## rhombohedral W$_2$Co$_3$Cu (space group R-3m)
r2SCAN meta-GGA results
remark: doubtful: the cells may be in different spin or electronic states, so their differences needn't come from the stated change
elastic constant C33: 392.6 GPa
elastic constant C44: 82.39 GPa

## tetragonal Hf$_5$Co (space group P4/mmm)
HISS results
elastic constant C33: 154.3 GPa
elastic constant C44: 83.01 GPa
Poisson's ratio (Hill average): 0.301
longitudinal speed of sound in a polycrystal: 3.898 km/s
transverse speed of sound in a polycrystal: 2.079 km/s
elastic Debye temperature: 253.6 K

## tetragonal BaYAu$_2$ (space group P4/mmm)
DFT (PBEsol) results
elastic constant C33: 100.7 GPa
elastic constant C44: 19.37 GPa
Drude plasma energy (mean over directions): 4.566 eV
Drude plasma energy (in the basal plane): 4.561 eV
Drude plasma energy (along c): 4.575 eV
resistivity times mean free path, ρλ (mean over directions): 12.41 10⁻¹⁶ Ω m²

## tetragonal YZrAs (space group P4/nmm)
HSE06 hybrid DFT results
elastic constant C33: 195.7 GPa
elastic constant C44: 64.50 GPa
Poisson's ratio (Hill average): 0.258
longitudinal speed of sound in a polycrystal: 5.258 km/s
transverse speed of sound in a polycrystal: 3.002 km/s
elastic Debye temperature: 353.4 K